At the transition-state theory on r²SCAN+rVV10 level, a single Cu adatom on the Al(111) surface whose outermost layer is one-quarter Ge (remark: not checked against measurements; the adatom is metastable, as it's lower once it enters or rearranges the surface; the added element's arrangement is assumed; only a scale, as the barrier is under 3 kT) shows an exchange frequency per pathway with a surface atom at 250 °C of 2.2e+11 s⁻¹ and an exchange frequency per pathway with a surface atom at 400 °C of 3.9e+11 s⁻¹.

According to transition-state theory on PBEsol with r²SCAN+rVV10's prefactor, a single Ti adatom on the Au(100) surface (remark: the same calculation in r2SCAN+rVV10 missed its lab check on barriers; the adatom is metastable, as it's lower once it enters or rearranges the surface; functionals disagree on its spin; the prefactor is assumed, and may be tenfold off) has an exchange frequency per pathway with a surface atom at 25 °C of 6.1e+10 s⁻¹ and an exchange frequency per pathway with a surface atom at 100 °C of 1.5e+11 s⁻¹.